Simulation summary

formula, symmetry, theory, refractive index n for 589 nm light polarised normal to (001), refractive index for 589 nm light polarised parallel to the a-axis, b-axis refractive index at 589 nm
cesium thulium hafnium sulfide Cs2Tm2HfS6, "C2/m, no. 12", r²SCAN+rVV10 shifted to the HSE06 gap, 2.22, 2.37, 2.38